With Hartree-Fock, we obtain for CaGaAlSe2S2 (P21) (under biaxial strain of +0.8% in the (010) plane) a calculated direct band gap of 8.874 eV.